First-principles data

Task: estimate the DFT-HSE06 result for Ra2CdOsO6 in Fm-3m.
Answer: theoretical smallest direct gap 1.08 eV

Task: estimate the r²SCAN+rVV10 result for H2Te2O3F4 in #43.
Answer: electron density-of-states effective mass 7.7 mₑ, N_c at 300 K 5.3e+20 cm^-3, energy distance from the lowest conduction band to the next 0.12 eV, valence-band hole effective mass 5.9 mₑ, density-of-states mass m_d* for holes 10 mₑ and effective DOS N_v (T = 300 K) 8.3e+20 cm^-3

Q: What does DFT-r2SCAN give for Y2MgRh3Ge4 in #115?
A: The ρ × λ (worst axis) is 36.1 ×10⁻¹⁶ Ω m².

Q: What does DFT-r2SCAN give for AgNiS2 in #166?
A: The ħω_p (intraband, unscreened) is 2.46 eV, the smallest principal Drude plasma energy ħω_p is 0.55 eV, the first (lowest) plasmon energy is 18.30 eV, the opaque-surface solar absorptance α_sol is 58 %, the fraction of daylight transmitted by a 10-nm-thick film is 37 % and the spectral width of the indefinite-permittivity range is 0.24 eV.